We ran B3LYP-D4/C-PCM on Si-O hydrolysis in Si(NH2)(OH)2-OSiH3 (SiON cluster model, aqueous, H3PO4-assisted) (3 further explicit waters, etchant at 1 mol/L, associative path) (remark: this method missed its lab check; probably overstates the barrier, as another protonated group would leave first) and found that its Gibbs energy rise at 25 °C (between the two points that set ωB97M-V's barrier) is 52.1 kJ/mol.
We ran B3LYP-D4/C-PCM on the aqueous cleavage of the B-N bond of B(OH)2-NHB(NH2)2 (a cluster model of boron nitride) by HF2⁻ (3 further explicit waters, etchant at 1 mol/L, associative path) (remark: this method missed its lab check) and found that its Gibbs energy rise at 25 °C (between the two points that set ωB97M-V's barrier) is 59.1 kJ/mol.
When the aqueous cleavage of the B-N bond of B(NH2)(OH)-NHB(NH2)2 (a cluster model of boron nitride) by HF with H3O⁺ (3 further explicit waters, etchant at 1 mol/L, its parts already together, associative path) is calculated with B3LYP-D4/C-PCM (remark: this method missed its lab check; probably overstates the barrier, as another protonated group would leave first; rough, as its top isn't a saddle), the Gibbs energy rise at 25 °C (between the two points that set ωB97M-V's barrier) is 68.2 kJ/mol.
We ran B3LYP-D4/C-PCM on Al-N cleavage by HF2⁻(aq) in a model of AlN in alkali (cluster: [Al(OH)3-NH2]⁻) (3 further explicit waters, etchant at 1 mol/L, a path on which the metal first binds the new group) (remark: this method missed its lab check; continuum solvation is poor at so high a charge; the metal has fewer neighbors than in many solids, so may react far more easily than its film; the metal may hold too few waters; ωB97M-V's barriers on metals are below measured ones) and found that its Gibbs energy rise at 25 °C (between the two points that set ωB97M-V's barrier) is 20.6 kJ/mol.
When the aqueous cleavage of the Si-O bond of Si(OSiH3)(OH)2-OSiH3 (a cluster model of SiO2) by HF (no further explicit waters, etchant at 1 mol/L, associative path) is calculated with B3LYP-D4/C-PCM (remark: this method missed its lab check), the Gibbs energy rise at 25 °C (between the two points that set ωB97M-V's barrier) is 108.1 kJ/mol.
When Sn-O bond breaking by HF(aq) in SnO2 modeled as a Sn(OH)3-OSn(OH)3 cluster (3 further explicit waters, etchant at 1 mol/L, a path on which the metal first binds the new group) is calculated with B3LYP-D4/C-PCM (remark: this method missed its lab check; the metal has fewer neighbors than in many solids, so may react far more easily than its film; the metal may hold too few waters; ωB97M-V's barriers on metals are below measured ones; forms with a further bridge, which can be much lower, were left out), the Gibbs energy rise at 25 °C (between the two points that set ωB97M-V's barrier) is 45.6 kJ/mol.
When In-O cleavage by HCl(aq) in a model of In silicate (cluster: [In(OH)3-OSi(OH)3]⁻) (3 further explicit waters, etchant at 1 mol/L, its parts already together, a path on which the metal first binds the new group) is calculated with B3LYP-D4/C-PCM (remark: this method missed its lab check; the metal has fewer neighbors than in many solids, so may react far more easily than its film; the metal may hold too few waters; ωB97M-V's barriers on metals are below measured ones; forms with a further bridge, which can be much lower, were left out), the Gibbs energy rise at 25 °C (between the two points that set ωB97M-V's barrier) is 28.4 kJ/mol.
We ran B3LYP-D4/C-PCM on the aqueous reaction in which a water molecule, assisted by HF, cleaves the Si-Br bond of SiH3-Br (3 further explicit waters, etchant at 1 mol/L, associative path) (remark: this method missed its lab check; rough, as its top isn't a saddle) and found that its Gibbs energy rise at 25 °C (between the two points that set ωB97M-V's barrier) is 34.3 kJ/mol.
When H2O2-driven Si–Ge bond oxidation involving H3O⁺ in aqueous medium for a cluster mimicking SiGe (SiH2(GeH3)-GeH3) (3 further explicit waters, etchant at 1 mol/L, its parts already together, one-step oxidation) is calculated with B3LYP-D4/C-PCM (remark: this method missed its lab check; ωB97M-V's barriers for Ge and SiGe are far above those from measured etch rates), the Gibbs energy rise at 25 °C (between the two points that set ωB97M-V's barrier) is 125.3 kJ/mol.
When Ga-O bond breaking by NH3(aq) in Ga2O3 modeled as a Ga(OH)2(H2O)-OGa(OH)2(H2O) cluster (3 further explicit waters, etchant at 1 mol/L, a path on which the metal first binds the new group) is calculated with B3LYP-D4/C-PCM (remark: this method missed its lab check; the metal has fewer neighbors than in many solids, so may react far more easily than its film; the metal may hold too few waters; ωB97M-V's barriers on metals are below measured ones; forms with a further bridge, which can be much lower, were left out), the Gibbs energy rise at 25 °C (between the two points that set ωB97M-V's barrier) is 46.1 kJ/mol.
We ran B3LYP-D4/C-PCM on the Ge(OH)2F-SiH3 + HO2⁻ reaction in aqueous solution (Ge–Si bond oxidation, SiGe cluster model) (3 further explicit waters, etchant at 1 mol/L, multistep oxidation) (remark: this method missed its lab check; ωB97M-V's barriers for Ge and SiGe are far above those from measured etch rates) and found that its Gibbs energy rise at 25 °C (between the two points that set ωB97M-V's barrier) is 66.5 kJ/mol.
When the breaking of the Si-Ge bond in a cluster model of SiGe, Si(GeH3)2(OH)-GeH3, on reaction with HF2⁻ in the aqueous phase (3 further explicit waters, etchant at 1 mol/L, associative path) is calculated with B3LYP-D4/C-PCM (remark: this method missed its lab check; ωB97M-V's barriers for Ge and SiGe are far above those from measured etch rates), the Gibbs energy rise at 25 °C (between the two points that set ωB97M-V's barrier) is 69.6 kJ/mol.
When the aqueous etch step in which OH⁻ breaks the Si-O bond of the SiF3-OSi(CH3)3 cluster (a model for a silylated oxide or low-k layer) (3 further explicit waters, etchant at 1 mol/L, associative path) is calculated with B3LYP-D4/C-PCM (remark: this method missed its lab check), the Gibbs energy rise at 25 °C (between the two points that set ωB97M-V's barrier) is 70.5 kJ/mol.
When low-k OSG Si-C hydrolysis (aqueous, ethylenediamine-assisted, cluster model SiF3-CH3) (3 further explicit waters, etchant at 1 mol/L, associative path) is calculated with B3LYP-D4/C-PCM (remark: this method missed its lab check), the Gibbs energy rise at 25 °C (between the two points that set ωB97M-V's barrier) is 154.8 kJ/mol.
We ran B3LYP-D4/C-PCM on Ge–Ge bond scission by aqueous OH⁻ in Ge(GeH3)(SiH3)(OH)-GeH3 (SiGe cluster model) (3 further explicit waters, etchant at 1 mol/L, associative path) (remark: this method missed its lab check; ωB97M-V's barriers for Ge and SiGe are far above those from measured etch rates) and found that its Gibbs energy rise at 25 °C (between the two points that set ωB97M-V's barrier) is 88.8 kJ/mol.
When the reaction in which HF cleaves the Zr–N bond of Zr(OH)3-NHZr(OH)3, a model fragment of an oxidised zirconium nitride surface, in an aqueous medium (3 further explicit waters, etchant at 1 mol/L, a path on which the metal first binds the new group) is calculated with B3LYP-D4/C-PCM (remark: this method missed its lab check; rough, as its top isn't a saddle; the metal has fewer neighbors than in many solids, so may react far more easily than its film; the metal may hold too few waters; ωB97M-V's barriers on metals are below measured ones; forms with a further bridge, which can be much lower, were left out), the Gibbs energy rise at 25 °C (between the two points that set ωB97M-V's barrier) is 46.5 kJ/mol.
We ran B3LYP-D4/C-PCM on the H3PO4-promoted aqueous-phase hydrolysis of the Si-N linkage in the Si(OH)3-N(CH3)2 cluster representing SiCN (3 further explicit waters, etchant at 1 mol/L, associative path) (remark: this method missed its lab check; ωB97M-V's Si-N barriers are far below those from measured etch rates) and found that its Gibbs energy rise at 25 °C (between the two points that set ωB97M-V's barrier) is 28.3 kJ/mol.
When Si–N bond cleavage in the silicon oxynitride cluster model Si(OSiH3)(NH2)2-NHSiH3 by H3PO4 in aqueous solution (3 further explicit waters, etchant at 1 mol/L, associative path) is calculated with B3LYP-D4/C-PCM (remark: this method missed its lab check; probably overstates the barrier, as another protonated group would leave first; ωB97M-V's Si-N barriers are far below those from measured etch rates), the Gibbs energy rise at 25 °C (between the two points that set ωB97M-V's barrier) is 55.6 kJ/mol.
We ran B3LYP-D4/C-PCM on the aqueous cleavage of the Ge-Ge bond of GeH2(GeH3)-GeH3 (a cluster model of germanium) by HF2⁻ with NH4⁺ (3 further explicit waters, etchant at 1 mol/L, its parts already together, direct path with no adduct) (remark: this method missed its lab check; ωB97M-V's barriers for Ge and SiGe are far above those from measured etch rates) and found that its Gibbs energy rise at 25 °C (between the two points that set ωB97M-V's barrier) is 162.3 kJ/mol.
We ran B3LYP-D4/C-PCM on the aqueous oxidation of the Si-Ge bond of SiH2(GeH3)-GeH3 (a cluster model of SiGe) by H2SO5 (3 further explicit waters, etchant at 1 mol/L, its parts already together, one-step oxidation) (remark: this method missed its lab check; ωB97M-V's barriers for Ge and SiGe are far above those from measured etch rates) and found that its Gibbs energy rise at 25 °C (between the two points that set ωB97M-V's barrier) is 113.0 kJ/mol.
When the aqueous cleavage of the As-O bond of As(OH)2-OAs(OH)2 (a cluster model of the native oxide of a III-V compound of As) by H2O2 (keeping its O-O bond) (3 further explicit waters, etchant at 1 mol/L, direct path with no adduct) is calculated with B3LYP-D4/C-PCM (remark: this method missed its lab check; a lower path may exist), the Gibbs energy rise at 25 °C (between the two points that set ωB97M-V's barrier) is 75.1 kJ/mol.
When the aqueous oxidation of the Si-H bond of Si(OH)2F-H by H2O2 (3 further explicit waters, etchant at 1 mol/L, multistep oxidation) is calculated with B3LYP-D4/C-PCM (remark: this method missed its lab check), the Gibbs energy rise at 25 °C (between the two points that set ωB97M-V's barrier) is 87.8 kJ/mol.
When the reaction in which HF cleaves the Ti–N bond of Ti(OH)3-NH2, a model fragment of an oxidised titanium nitride surface, in an aqueous medium (3 further explicit waters, etchant at 1 mol/L, a path on which the metal first binds the new group) is calculated with B3LYP-D4/C-PCM (remark: this method missed its lab check; the metal has fewer neighbors than in many solids, so may react far more easily than its film; the metal may hold too few waters; ωB97M-V's barriers on metals are below measured ones), the Gibbs energy rise at 25 °C (between the two points that set ωB97M-V's barrier) is 32.9 kJ/mol.
We ran B3LYP-D4/C-PCM on GeH(GeH3)(OH)-H oxidation at the Ge-H bond (Ge cluster model, oxidant: H2O2, solvent: water) (3 further explicit waters, etchant at 1 mol/L, one-step oxidation) (remark: this method missed its lab check; B3LYP-D4 and ωB97M-V disagree, so the saddle may be misplaced; ωB97M-V's barriers for Ge and SiGe are far above those from measured etch rates) and found that its Gibbs energy rise at 25 °C (between the two points that set ωB97M-V's barrier) is 112.6 kJ/mol.
When the Si–H bond-breaking reaction of SiGe with HF in aqueous media (cluster model: Si(GeH3)2F–H) (3 further explicit waters, etchant at 1 mol/L, associative path) is calculated with B3LYP-D4/C-PCM (remark: this method missed its lab check), the Gibbs energy rise at 25 °C (between the two points that set ωB97M-V's barrier) is 76.8 kJ/mol.
When the reaction in which H3PO4 cleaves the Sn–N bond of Sn(OH)3-NHSn(OH)3, a model fragment of an oxidised tin nitride surface, in an aqueous medium (3 further explicit waters, etchant at 1 mol/L, a path on which the metal first binds the new group) is calculated with B3LYP-D4/C-PCM (remark: this method missed its lab check; rough, as its top isn't a saddle; the metal has fewer neighbors than in many solids, so may react far more easily than its film; the metal may hold too few waters; ωB97M-V's barriers on metals are below measured ones; forms with a further bridge, which can be much lower, were left out), the Gibbs energy rise at 25 °C (between the two points that set ωB97M-V's barrier) is 66.8 kJ/mol.
When the splitting of the Si–H bond of the silicon-mimicking cluster SiH(SiH3)2-H by a water molecule with NH3 assisting in aqueous media (3 further explicit waters, etchant at 1 mol/L, associative path) is calculated with B3LYP-D4/C-PCM (remark: this method missed its lab check), the Gibbs energy rise at 25 °C (between the two points that set ωB97M-V's barrier) is 100.9 kJ/mol.
We ran B3LYP-D4/C-PCM on the aqueous Ge(OH)3-H + HF reaction (Ge-H cleavage) (3 further explicit waters, etchant at 1 mol/L, associative path) (remark: this method missed its lab check; ωB97M-V's barriers for Ge and SiGe are far above those from measured etch rates) and found that its Gibbs energy rise at 25 °C (between the two points that set ωB97M-V's barrier) is 129.4 kJ/mol.
We ran B3LYP-D4/C-PCM on the reaction of the SiGe model cluster Si(GeH3)(OH)2-GeH3 with two molecules of HF in water that breaks the Si–Ge bond (3 further explicit waters, etchant at 1 mol/L, its parts already together, associative path) (remark: this method missed its lab check; ωB97M-V's barriers for Ge and SiGe are far above those from measured etch rates) and found that its Gibbs energy rise at 25 °C (between the two points that set ωB97M-V's barrier) is 76.1 kJ/mol.
We ran B3LYP-D4/C-PCM on the aqueous cleavage of the Si-O bond of Si(OH)3-OGe(OH)3 (a cluster model of SiGe's oxide) by water (helped by H3PO4) (3 further explicit waters, etchant at 1 mol/L, associative path) (remark: this method missed its lab check) and found that its Gibbs energy rise at 25 °C (between the two points that set ωB97M-V's barrier) is 71.3 kJ/mol.
We ran B3LYP-D4/C-PCM on the Ge-Ge bond-breaking attack of OH⁻(aq) on the Ge(GeH3)F2-GeH3 cluster model of germanium (3 further explicit waters, etchant at 1 mol/L, associative path) (remark: this method missed its lab check; ωB97M-V's barriers for Ge and SiGe are far above those from measured etch rates) and found that its Gibbs energy rise at 25 °C (between the two points that set ωB97M-V's barrier) is 101.5 kJ/mol.
When H2O2-mediated Ge–O bond scission in the GeO2 model cluster Ge(OH)3-OGe(OH)3 in water without cleavage of the etchant's O–O bond (3 further explicit waters, etchant at 1 mol/L, associative path) is calculated with B3LYP-D4/C-PCM (remark: this method missed its lab check), the Gibbs energy rise at 25 °C (between the two points that set ωB97M-V's barrier) is 34.5 kJ/mol.